First-principles data

1. SnSi2Ge3 (space group Imm2), neutral Si-on-Sn antisite, 30-atom cell: r2SCAN calculated widest gap near the Fermi level 0.398 eV, calculated gap between filled and empty levels 0.398 eV
2. Sr2BN2Br (space group R-3m, no. 166): PBE calculated widest gap near the Fermi level 2.526 eV, calculated gap between filled and empty levels 2.526 eV
3. ordered ZnIn0.5Al1.5O4 (space group Cm, no. 8), point defect Va(O)^0 (site 2 of 8), 28-atom cell: LDA calculated widest gap near the Fermi level 1.031 eV, calculated gap between filled and empty levels 1.031 eV
4. α-gallia (space group R-3c, no. 167), point defect Va(O)^0, 40-atom cell: HSE06@PBE calculated widest gap near the Fermi level 3.384 eV, calculated gap between filled and empty levels 3.384 eV; vs experimental value: undoped Ga2O3 (α, corundum, R-3c): band gap 5.1 eV
5. ordered SnS0.2Se1.8 (space group P3m1, no. 156): r2SCAN+rVV10 calculated widest gap near the Fermi level 0.652 eV, calculated gap between filled and empty levels 0.652 eV
6. SnSiO4 (space group P-421m), N substituting for O (4-fold site), 12.5% N: HSE06@PBE calculated widest gap near the Fermi level 1.858 eV, calculated gap between filled and empty levels 1.739 eV, net spin moment of the cell 1 μB, largest spin moment on one atom 0.258 μB
7. BiSbTe3, point defect Va(Te)^0 (next to 1 Bi and 2 Sb) in a sheet, 20-atom cell: HSE06 calculated widest gap near the Fermi level 0.560 eV, calculated gap between filled and empty levels 0.406 eV
8. In2Ga3PAs4 (space group Cm): HSE06 calculated widest gap near the Fermi level 0.796 eV, calculated gap between filled and empty levels 0.796 eV
9. Tl4TiSnF12 (space group P-3m1): HSE06 calculated widest gap near the Fermi level 4.740 eV, calculated gap between filled and empty levels 4.740 eV
10. ordered Ga0.8Al0.2P0.2As0.8 (space group P1, no. 1): PBE calculated widest gap near the Fermi level 0.537 eV, calculated gap between filled and empty levels 0.537 eV
11. IrSbS (space group Pmn2_1, no. 31), point defect Se(S), 1 in 8: rev-vdW-DF2 calculated widest gap near the Fermi level 0.422 eV, calculated gap between filled and empty levels 0.422 eV
12. Ge2Sn6PO15 (space group Pmm2, no. 25): HSE06 calculated widest gap near the Fermi level 1.006 eV, calculated gap between filled and empty levels 1.006 eV, largest spin moment on one atom 0.405 μB
13. ZnAl2S4 (zinc aluminum sulfide) (space group Fd-3m, no. 227), point defect Va(Al)^0, 28-atom cell: optB88-vdW calculated widest gap near the Fermi level 2.093 eV, calculated gap between filled and empty levels 0.000 eV; vs experimental value: undoped ZnAl2S4 (spinel, Fd-3m): band gap 3.42 eV
14. Cd5ZnSeTe5 (space group P3m1, no. 156), point defect Sb(Te) (site 4 of 5), 1 in 15: AM05 (remark: doubtful: the moment doesn't fit the electron count, so bands are partly filled on this k-mesh) calculated widest gap near the Fermi level 0.276 eV, calculated gap between filled and empty levels 0.000 eV
15. indium yttrium aluminum nitride (InYAl2N4) (space group P-42m, no. 111): HSE06 calculated widest gap near the Fermi level 2.389 eV, calculated gap between filled and empty levels 2.389 eV
16. ordered Cd0.75Zn0.25S0.5Se0.5 (space group P1, no. 1): HSE06 calculated widest gap near the Fermi level 1.736 eV, calculated gap between filled and empty levels 1.736 eV
17. K2PtS2 (space group C2/m), Fe substituting for Pt, 1 in 7: HSEsol calculated widest gap near the Fermi level 2.537 eV, calculated gap between filled and empty levels 2.537 eV, net spin moment of the cell 2 μB, largest spin moment on one atom 2.005 μB
18. In4TeSe2S (space group P3m1), neutral S-on-Te antisite, 32-atom cell: PBE+D3 calculated widest gap near the Fermi level 0.285 eV, calculated gap between filled and empty levels 0.285 eV
19. ordered W0.75Mo0.25O3 (space group Pmm2, no. 25), vanadium incorporated on the W sublattice (site 2 of 2), 1 in 6: rVV10 calculated widest gap near the Fermi level 0.442 eV, calculated gap between filled and empty levels 0.000 eV
20. PbS (lead sulphide), point defect Va(Pb)^0 in a sheet, 36-atom cell: WC calculated widest gap near the Fermi level 1.549 eV, calculated gap between filled and empty levels 0.000 eV
21. wurtzite boron monophosphide: LDA calculated widest gap near the Fermi level 0.804 eV, calculated gap between filled and empty levels 0.804 eV; vs experimental value: BP (adamantine, F-43m): band gap 2.0 eV (300 K)
22. BiSb3Se4Te2, 2D sheet: PBE calculated widest gap near the Fermi level 0.879 eV, calculated gap between filled and empty levels 0.879 eV
23. scandium indium nitride (Sc2InN3) (space group P-3m1, no. 164): PBEsol calculated widest gap near the Fermi level 0.963 eV, calculated gap between filled and empty levels 0.963 eV
24. ordered Hf6AsS9.5Se1.5 (space group R3, no. 146), middle pair: PBE+D3(BJ) calculated widest gap near the Fermi level 0.361 eV, calculated gap between filled and empty levels 0.000 eV
25. ZnHfF6 (space group Fm-3m): PBE calculated widest gap near the Fermi level 6.145 eV, calculated gap between filled and empty levels 6.145 eV
26. rutile cobalt difluoride, point defect F(i)^0, 24-atom cell: HSEsol calculated widest gap near the Fermi level 3.960 eV, calculated gap between filled and empty levels 0.000 eV, net spin moment of the cell 25 μB, largest spin moment on one atom 2.871 μB
27. Al2BP3 (space group P3m1, no. 156), point defect Si(Al) (site 1 of 2), 1 in 8: PBEsol calculated widest gap near the Fermi level 0.788 eV, calculated gap between filled and empty levels 0.000 eV
28. InAlN2 (space group P3m1): optB88-vdW calculated widest gap near the Fermi level 0.719 eV, calculated gap between filled and empty levels 0.719 eV; vs experimental value: Al0.5In0.5N (alloy, wurtzite, P63mc): optical gap 2.56 eV (film, sputtered on sapphire, degenerate n-type 10^20-10^21 cm-3, Burstein-Moss shifted)
29. C (space group Fd-3m), Al substituting for C, 1 in 54: BLYP calculated widest gap near the Fermi level 3.582 eV, calculated gap between filled and empty levels 0.000 eV; vs experimental value: undoped C (diamond II, Fd-3m): band gap 5.47 eV
30. ordered Zr0.75Ti0.25O2 (space group I-42m, no. 121), point defect Ti(i)^0, 24-atom cell: LDA calculated widest gap near the Fermi level 2.088 eV, calculated gap between filled and empty levels 0.473 eV
31. GeSi2 (space group C2/m), neutral H interstitial, 36-atom cell: mBJ calculated widest gap near the Fermi level 0.852 eV, calculated gap between filled and empty levels 0.000 eV
32. ordered GaTe0.25Se0.25S0.5 (space group P3m1, no. 156): r2SCAN calculated widest gap near the Fermi level 0.795 eV, calculated gap between filled and empty levels 0.795 eV